First-principles data

Task: estimate the HISS result for an Os substitutional on Si (OsSi) in beta-silicon nitride (overall spin moment 2 μB when the defect charge is -4, 1 μB when it is -5, metastable arrangement when it is -4) (remark: one charge is never the lowest (negative U); an unsure charge correction; such values missed their lab check).
Answer: vertical optical emission energy, conduction band to defect, charge -4 before capture 1.04 eV, E<sub>abs</sub> for electron photoemission to the conduction band from q = -5 (vertical) 2.57 eV, vertical emission energy for radiative capture of a hole by the defect in charge state -5 4.06 eV and vertical hole photoionization energy of the defect in charge state -4 5.59 eV

Q: What does ωB97X-D3(BJ) give for the reactant complex of the gas-phase oxidative addition Rh(acac)(CO) + H2O → RhH(acac)(OH)(CO) (singlet; acac: acetylacetonate)?
A: The entropy relative to the separated reactants at 298 K and 1 bar is -142.6 J/(mol K) and the net charge of the first reactant fragment from Hirshfeld population analysis is -0.17 e.